Task: estimate the r2SCAN+rVV10 result for rhombohedral Pd1 Sb2 Sc2 [R3m].
Answer: density 6.35 g/cm³, cohesive energy 4.79 eV/atom and states at Fermi level 0.223 per eV per atom

Q: What does r2SCAN+rVV10 give for monoclinic F16 Ge2 Hf1 Mo1 O2 Te3 [C2]?
A: The bulk modulus is 23 GPa.

Task: estimate the r2SCAN result for tetragonal As1 O1 Rh1 Th1 [P4/nmm].
Answer: shear modulus 79 GPa and Young's modulus 204 GPa

Task: estimate the r2SCAN result for KNi10Si5 [P4/m].
Answer: volume 14 Å³ per atom

Task: estimate the r2SCAN+rVV10 result for a neutral silver monovacancy (V$_\text{Ag}$) in tetragonal Ag2 Be1 Pb1 S4 [I$\bar{4}$] (under silver-rich conditions).
Answer: formation energy 1.1 eV

Task: estimate the r2SCAN result for CdTi4(AsO4)6 [R-3].
Answer: net magnetic moment 0.0 μB per atom

Task: estimate the r2SCAN+rVV10 result for RbSc8Cl8 [R-3m].
Answer: bulk modulus 26 GPa

Task: estimate the r2SCANh result for Y16AgGa15O48 [P-1].
Answer: density 6.31 g/cm³ and energy above competing phases 46 meV/atom

Task: estimate the r2SCAN result for HfPt2Zn [Fm-3m].
Answer: theoretical band gap 0.0 eV

Q: What does r2SCAN give for tetragonal La2 O5 Sr1 Zn1 [I4/mcm]?
A: The shear modulus is 50 GPa and the Young's modulus is 130 GPa.

Task: estimate the r2SCAN+rVV10 result for triclinic ordered In$_{1.25}$Al$_{0.75}$Te$_{3}$ [P1].
Answer: volume 35 Å³ per atom

Task: estimate the r2SCAN+rVV10 result for tetragonal Au2 Sn1 Te4 Zn1 [I$\bar{4}$2m].
Answer: density 7.27 g/cm³, energy above competing phases 96 meV/atom, cohesive energy 2.97 eV/atom and states at Fermi level 0.10 per eV per atom